Calculations on WBSe (R-3m) with r2SCAN+rVV10 yield a K0 of 84 GPa. Calculations on Hg2ZnSe2S (Cmc21) with r2SCAN+rVV10 yield a K0 of 61 GPa. Calculations on Hf3SiC (Cmcm, no. 63) with r2SCAN+rVV10 yield a K0 of 175 GPa. With r2SCAN+U, we obtain for rock-salt CaO (Fm-3m, no. 225) a K0 of 117 GPa. When it is measured, the bulk modulus is 114 GPa. Calculations on AgAlGeSe4 (I-4, no. 82) with DFT (r2SCAN) yield a K0 of 36 GPa. With r2SCAN+U, we obtain for Na3Co2SbO6 (C2/m, no. 12) a K0 of 113 GPa. With r2SCAN+rVV10, we obtain for K2S5 (P212121, no. 19) a K0 of 18 GPa. Calculations on BaIr2Ga2 (Fddd, no. 70) with DFT (r2SCAN) yield a K0 of 94 GPa. With r2SCAN+rVV10, we obtain for Sr2MnS3 (Pnma) a K0 of 54 GPa. Calculations on CuPt-ordered In0.5Ga0.5P with DFT (r2SCAN) yield a K0 of 75 GPa. Calculations on WGeAs (C2/m) with DFT (r2SCAN) yield a K0 of 164 GPa. Calculations on monoclinic Cu2SiS3 with DFT (r2SCAN) yield a K0 of 89 GPa. With r2SCAN+rVV10, we obtain for Ba4VN4 (P-1, no. 2) a K0 of 36 GPa. With DFT (r2SCAN), we obtain for ordered Sn0.25Si0.75O2 (P3221, no. 154) a K0 of 34 GPa. With DFT (r2SCAN), we obtain for Sc2InS4 (C2/m, no. 12) a K0 of 50 GPa. With DFT (r2SCAN), we obtain for NdCdGa (P63mc, no. 186) a K0 of 67 GPa. With DFT (r2SCAN), we obtain for PmN (Fm-3m) a K0 of 153 GPa. With r2SCAN+rVV10, we obtain for VS4I (P-1) a K0 of 18 GPa. With DFT (r2SCAN), we obtain for LaCoNiAs2 (P4/nmm, no. 129) a K0 of 130 GPa. Calculations on ScTi2N3 (P-3m1, no. 164) with DFT (r2SCAN) yield a K0 of 267 GPa. Calculations on Ba4GaSn3 (Pmm2, no. 25) with r2SCAN+rVV10 yield a K0 of 31 GPa. Calculations on Ti3AlC4 (Pm-3m) with DFT (r2SCAN) yield a K0 of 246 GPa. Calculations on delta-Ni3Sb with DFT (r2SCAN) yield a K0 of 188 GPa. With r2SCAN+rVV10, we obtain for Hg2CdTe3 (Cc) a K0 of 43 GPa.